## melt-quenched amorphous InGaZnO4 (quench rate 3 K/ps), Zn atom (bonded to 4 O at 1.91 to 2.13 Å), no defects, quench #8
HSE06 on r²SCAN geometries results
remark: such values missed their lab check; a learned potential made the glass
zinc-67 quadrupolar coupling C_Q: -28.1 MHz